First-principles data

D022 NbPd₃, rhenium-on-palladium substitution (site 1 of 2), on 1 of 27 sublattice sites; DFT (r2SCAN); energy of substitution: 1.34 eV
tetragonal HfTaV₂Ge₂ (P4mm, no. 99), zirconium-on-hafnium substitution, on 1 of 4 sublattice sites; SevenNet-0 (machine-learned potential); energy of substitution: -0.10 eV
rhombohedral BiFeO₃ (R-3, no. 148), zinc-on-bismuth substitution, on 1 of 8 sublattice sites; DFT-PBEsol (remark: doubtful); energy of substitution: -0.99 eV
tetragonal MgScIrPt (P4mm, no. 99), zinc-on-magnesium substitution, on 1 of 8 sublattice sites; DFT (r2SCAN); energy of substitution: 0.48 eV
Nb5Te4 (I4/m), Sc substituting for Nb (7-fold site), 1 in 15; DFT-PBEsol; energy of substitution: -1.46 eV
hexagonal AgAlO₂ (P6₃/mmc, no. 194), arsenic-on-aluminum substitution, on 1 of 8 sublattice sites; r2SCAN+rVV10; energy of substitution: 7.60 eV
GaBP2 (Pmc21), Hg substituting for Ga, 1 in 8; DFT (r2SCAN); energy of substitution: 1.99 eV
delafossite CuAlO₂ (R-3m, no. 166), gallium-on-copper substitution, on 1 of 7 sublattice sites; AM05 (remark: doubtful: it includes the strain energy of another functional's geometry); energy of substitution: 0.13 eV
zinc-blende BeSe (F-43m), Ge substituting for Se, 1 in 27; hybrid DFT (HSE06) (remark: doubtful: it includes the strain energy of another functional's geometry); energy of substitution: 5.12 eV
cubic Au₄Sn₃ (I-43d, no. 220), antimony-on-tin substitution, on 1 of 12 sublattice sites; DFT-PBEsol; energy of substitution: 0.38 eV
monoclinic Zn₇Se₂Te₅ (Cm, no. 8), bismuth-on-tellurium substitution (site 1 of 5), on 1 of 15 sublattice sites; DFT (LDA) (remark: doubtful: it includes the strain energy of another functional's geometry); energy of substitution: 1.84 eV
triclinic Y₄Zr₃O₁₂ (P-1, no. 2), sulfur-on-oxygen substitution (site 1 of 6), on 1 of 24 sublattice sites; DFT (r2SCAN); energy of substitution: 3.58 eV
MgGeO₃ ilmenite, ruthenium-on-germanium substitution, on 1 of 8 sublattice sites; MACE-MPA-0 (machine-learned potential); energy of substitution: 2.82 eV
Ca3Pt4Zn7 (P-1), Cd substituting for Zn (next to 3 Pt and 5 Zn), 1 in 14; rev-vdW-DF2 (remark: doubtful: it includes the strain energy of another functional's geometry); energy of substitution: 0.29 eV
rhombohedral Ba₃W₂O₉ (R-3c, no. 167), selenium-on-tungsten substitution, on 1 of 4 sublattice sites; r2SCAN+rVV10; energy of substitution: 6.97 eV
Mg2Si (Pnma), Sn substituting for Mg (12-fold site), 1 in 16; DFT (r2SCAN); energy of substitution: 0.99 eV
rhombohedral LaScB₂O₆ (R-3, no. 148), yttrium-on-lanthanum substitution, on 1 of 4 sublattice sites; r2SCAN-L (remark: doubtful: it includes the strain energy of another functional's geometry); energy of substitution: 0.12 eV
monoclinic TaMo₄S₆Se₄ (Cm, no. 8), iodine-on-selenium substitution (site 2 of 4), on 1 of 8 sublattice sites; HSE06+D3(BJ); energy of substitution: 0.39 eV
cubic TiCu₂Al (Fm-3m, no. 225), calcium-on-titanium substitution, on 1 of 8 sublattice sites; SG4; energy of substitution: 0.80 eV
monoclinic Hf₃N₂O₃ (Cm, no. 8), selenium-on-nitrogen substitution (site 1 of 4), on 1 of 8 sublattice sites; hybrid DFT (HSE06) (remark: doubtful: it includes the strain energy of another functional's geometry); energy of substitution: 3.79 eV
Ba2CuGa3Al4 (C222), Pb substituting for Ga (5-fold site), 1 in 9; r2SCAN+SOC (remark: doubtful: it includes the strain energy of another functional's geometry); energy of substitution: 0.42 eV
monoclinic Ta₂W₃C₅ (Cm, no. 8), vanadium-on-tungsten substitution (site 2 of 2), on 1 of 9 sublattice sites; hybrid DFT (HSE06); energy of substitution: 0.39 eV
rhombohedral Sc₂ZrN₂ (R-3m, no. 166), indium-on-scandium substitution, on 1 of 14 sublattice sites; PET-OMat-S (machine-learned potential); energy of substitution: 1.58 eV
CuCoGaO4 (Imma), Pb substituting for Co, 1 in 4; DFT-PBEsol (remark: not the ground state; doubtful: the cell isn't fully relaxed); energy of substitution: 0.27 eV